Calculated properties

| formula | symmetry | case | theory | remark | E<sub>surf</sub> [J m-2] |
|---|---|---|---|---|---|
| Cu1 Ta1 Zr1 | I4mm | (100) slab, thickness t = 5.8 Å | PBE | doubtful: it includes the strain energy of another functional's geometry | 2.20 |
| rocksalt ScN | Fm-3m | (001) slab, thickness t = 15.8 Å | r²SCAN+D3(BJ)-ATM | - | 1.58 |
| Co3 Ni2 | C2/m | (001) slab, thickness t = 11.6 Å | WC | doubtful: it includes the strain energy of another functional's geometry | 2.99 |
| Mg2 S1 Se1 | R3m | (11-20) slab, thickness t = 10.1 Å | r²SCAN | doubtful: it includes the strain energy of another functional's geometry | 0.59 |